crystal	symmetry	system	method	remark	result
Ag<sub>3</sub>Ga	Pm-3m, #221	-1.6% isotropic strain within the (111) plane	PET-OMat-S (machine-learned potential)	-	ΔE vs. the undeformed cell 4.184 meV per atom; average in-plane normal stress (+ tensile, − compressive) -2.408 GPa
ZnHg4Se2Te3	I-4m2	-	N12	-	formation energy from the elements -0.2 eV per atom
LaPbSOCl	Pm, #6	-	DFT-PBEsol	-	formation energy from the elements -1.9 eV per atom
Rb<sub>5</sub>CuSbAs	R3m, #160	-	PET-MAD-S 1.6 (machine-learned potential)	-	formation energy from the elements -0.4 eV per atom
Ni<sub>2</sub>CuAl<sub>3</sub>	P-3m1, #164	-	RPA@r2SCAN	-	formation energy from the elements -0.5 eV per atom
Ti<sub>2</sub>CoAl<sub>3</sub>	P4/mmm, #123	-	MACE-MPA-0 (machine-learned potential)	without LO-TO splitting	ω<sub>max</sub>(Γ) 341 cm^-1
MgAl2O4	Cmcm	+0.5% uniaxial strain along [001]	GW (G0W0 from r2SCAN)	-	theoretical bandgap energy 8.3 eV
ordered Mg<sub>0.5</sub>Zn<sub>0.5</sub>S	I4<sub>1</sub>/amd, #141	-	DFT-HSE06	-	theoretical minimum direct band gap 2.392 eV
CaPdRhP<sub>2</sub>	I-4m2, #119	-	PET-OMat-S (machine-learned potential)	-	single-crystal elastic constant C44 58.70 GPa; isotropic Poisson ratio (VRH) 0.353; longitudinal wave speed c<sub>L</sub> in a polycrystal 5.290 km s⁻¹; speed of sound (shear waves, polycrystal) 2.518 km s⁻¹; Debye temperature (elastic) 332.1 K
ordered BeCdSe<sub>1.5</sub>S<sub>0.5</sub>	Cm, #8	keeping the Be<sub>2</sub>Zn<sub>2</sub>Se<sub>3</sub>S lattice	DFT-PBEsol	without LO-TO splitting	ω<sub>max</sub>(Γ) 591 cm^-1
ordered LaPtSb<sub>0.5</sub>P<sub>0.5</sub>	P3m1, #156	-	DFT-PBEsol	without LO-TO splitting	ω<sub>max</sub>(Γ) 222 cm^-1
TiRuRh<sub>2</sub>	P4/mmm, #123	keeping the TiRuNi<sub>2</sub> lattice	OFR2	-	mean density of states in a window of roughly ±0.2 eV centred on E<sub>F</sub> 0.976 states/eV per atom; average band velocity magnitude at E<sub>F</sub> 4.254 10⁵ m/s
LiScCuAl	F-43m, #216	-	DFT-PBEsol	-	bulk modulus K 86 GPa
zinc-blende InP	F-43m	+2.4% shear strain between [110] and [001]	DFT-PBEsol	-	ΔE vs. the undeformed cell 1.971 meV per atom; shear stress 1.037 GPa
NaGaH<sub>2</sub>	Cmcm, #63	-	DFT-HSE06	-	theoretical minimum direct band gap 1.973 eV
KCuCl2	I-42d	-0.75% biaxial strain in the (001) plane	DFT-r2SCAN	-	volume per atom 24 A^3/atom